| Compound | Method | Result |
|---|---|---|
| CHCHCHCHCCHC adsorbed on the Ir(111) surface | rev-vdW-DF2 | shortest bond from adsorbate C to surface Ir 1.99 Å; longest C-C bond length within the adsorbate 1.47 Å |
| Si-terminated IrSi(011) with adsorbed cyclo[C(CHCH2)CCHCHCH] (axes b < a < c) | rev-vdW-DF2 | shortest bond from adsorbate C to surface Ir 2.19 Å; shortest bond from adsorbate C to surface Si 1.87 Å; longest C-C bond length within the adsorbate 1.52 Å |